Calculated properties

1. zircon (ZrSiO4), Pt atom occupying a Si lattice site: G₀W₀@r2SCAN + r2SCAN relaxation energies (remark: spin-orbit coupling matters here, and is left out; less sure for a partly filled d or f shell; the host's gap may be too narrow; not converged with the cell's size; not checked against measurements) transition level ε(2+/1+) measured from the VBM 0.80 eV, transition level ε(1+/0) measured from the VBM 1.97 eV, transition level ε(0/1-) measured from the VBM 3.30 eV, transition level ε(1-/2-) measured from the VBM 4.28 eV
2. single W adatom on the Cu(100) surface alloy with 25 at.% Ag in the outermost layer: transition-state theory on r2SCAN+rVV10 (remark: not checked against measurements; the search for paths was incomplete; the adatom is metastable, as it's lower once it enters or rearranges the surface; the added element's arrangement is assumed; the prefactor is assumed, and may be tenfold off) k_ex per path, adatom ↔ surface atom (T = 25 °C) 2.6e+08 s⁻¹, k_ex per path, adatom ↔ surface atom (T = 100 °C) 1.8e+09 s⁻¹, k_ex per path, adatom ↔ surface atom (T = 250 °C) 1.5e+10 s⁻¹, k_ex per path, adatom ↔ surface atom (T = 400 °C) 5.1e+10 s⁻¹
3. O2 adsorbed on Ge(100)-(2×1), with one SH and one H on each dimer, and every SH on the same side of the row, coverage 0.78 per nm², reacted: 2 of its O on 1 Ge, inserted into a surface bond, and in the surface 1 Ge-Ge bond opened: r2SCAN+rVV10 (remark: not checked against measurements; other products may be lower) adsorption energy of the reacted state relative to the gas-phase molecule (negative if exothermic) -1.42 eV
4. Ni(tmeda)Cl2* + AlCl3* -> Ni(tmeda)Cl* + AlCl4* on the Al-terminated (10-11) surface of Ni2Al3, tmeda: tetramethylethylenediamine: optB88-vdW//rev-vdW-DF2 (remark: this method puts whole depositions too far uphill) reaction energy relative to isolated adsorbed species, without coadsorbate interactions 0.22 eV
5. amorphous mixed oxide of indium, gallium and zinc in the atomic proportions 1:3:6, O atom (bonded to 2 Ga and 2 Zn at 1.89 to 2.50 Å), defect-free, melt-quenched sample 6: r²SCAN (remark: such values missed their lab check; a learned potential made the glass) C_Q (e²qQ/h) of ¹⁷O -2.65 MHz, EFG asymmetry parameter η 0.64
6. SiF4/Pd(111), clean surface, intact molecule, surface coverage 0.95 nm^-2: rev-vdW-DF2 (remark: the same calculation in r2SCAN+rVV10 missed its lab check) energy of adsorption, negative when adsorption is favorable -0.22 eV
7. the aqueous cleavage of the Si-O bond of SiF3-OSi(OH)3 (a cluster model of SiO2) by H3PO4, 4 further explicit waters, etchant at 1 mol/L, associative path: r2SCAN-D4/SMD//B3LYP-D4 (remark: this method missed its lab check) relative Gibbs energy of intermediate 3 (adduct, 25 °C, separated reactants = 0) 13.3 kJ mol⁻¹, Gibbs free energy change from the separated reactants to the fourth intermediate (an adduct) at 25 °C 30.0 kJ mol⁻¹, relative Gibbs energy of the post-reaction complex (25 °C, separated reactants as zero) 11.8 kJ mol⁻¹
8. T-phase (P42/nmc) ZrO2 (101) film with 6 layers of metal ions and vacuum on both sides, indexed on a 3.6 × 3.6 × 5.2 Å cell, with 2 H2O taken up on each face, doped with 1 Ti for Zr per 45 Å² cell, dopants in the middle layers: one-shot HSE06 on r2SCAN+rVV10 orbitals and geometries (remark: not checked against measurements; sensitive to the arrangement of H; the k-mesh can miss a band edge) IP (average of both sides) 7.64 eV, depth of the conduction band minimum below the vacuum level, averaged over both faces 2.15 eV, calculated band gap E_g (counting any surface states) 5.5 eV
9. Pd-for-Si substitution at one site 0.3 Å below the Si-terminated C49-TiSi2(021) surface, setting with a < c < b: BEEF-vdW on rescaled rev-vdW-DF2 geometries (remark: the same calculation in rev-vdW-DF2 missed its lab check on pure metals; the real surface would probably be partly covered by its own adatoms) energy to replace one silicon atom with palladium using the elemental solids as reservoirs -0.44 eV, solute segregation energy (zero at the corresponding site 5.1 Å deep, negative where this site is more stable) -0.61 eV
10. gaseous CF3OCF=CF2, name: perfluoro(methyl vinyl ether): binary-encounter-Bethe (BEB) theory on G0W0 levels//ωB97X-D3(BJ) (remark: not checked against measurements) total cross section for ionization by electron impact at 12 eV 0.0970 Å², total cross section for ionization by electron impact at 15 eV 0.344 Å², total cross section for ionization by electron impact at 20 eV 1.57 Å², total cross section for ionization by electron impact at 30 eV 5.24 Å², total cross section for ionization by electron impact at 50 eV 9.66 Å², total cross section for ionization by electron impact at 70 eV 11.6 Å²
11. reaction Cu(cod)* → Cu* + cod* on Al/Cu-terminated η2-CuAl(001) (axes b < c < a), cod: 1,5-cyclooctadiene: rev-vdW-DF2 (remark: this method missed its lab check) E_TS − E_IS, with the adsorbed reactant as initial state 0.94 eV
12. migration of carbon in the plane of the coincidence interface between Cu(111) and the Ti-terminated (111) face of TiN, domain-matched at 4:3 surface unit cells, 30° twist, TiN carrying strains of -2.4% and -2.4%: r²SCAN (remark: this method missed its lab check; an idealized interface) ΔE for moving the solute from its most stable bulk Cu site to the segregation site (negative = downhill) -2.34 eV